* L12 Ni3Fe [Pm-3m], (111) surface plane, 8.2 Å film: MEAM (force field) surface energy 1.92 J/m²
* CrMnTe2 [P-3m1], (10-10) surface plane, 14.2 Å film: PBE density of states within about 0.2 eV of the Fermi level 0.546 states/eV per atom, spin polarisation near the Fermi level -1.23 %, largest spin moment on one atom 4.137 μB
* rock-salt KCl [Fm-3m], (110) surface plane, 15.8 Å film: PBE surface energy 0.25 J/m²; vs experiment: KCl (Fm-3m): surface energy 0.11 J/m² (298 K)
* 2H-AlN, (11-20) surface plane, 7.8 Å film: HSE03 theoretical smallest direct gap 3.671 eV; vs experiment: bulk AlN (P63mc): band gap 6.0 eV (direct)